P located at the Σ5 (001) twist grain boundary of bcc Mo, one solute atom per 0.99 nm²
functional: RPBE
remark: only its sign in r2SCAN was checked against measurements
ΔW_sep per solute atom (Rice-Wang), solute at the most stable site of either fracture surface, negative for embrittlement: -1.93 eV

Co at the Σ7 twist grain boundary on the (111) plane of fcc Cu, one solute atom per 1.16 nm²
functional: PBEsol
remark: only its sign in r2SCAN was checked against measurements
ΔW_sep per solute atom (Rice-Wang), solute at the most stable site of either fracture surface, negative for embrittlement: 0.03 eV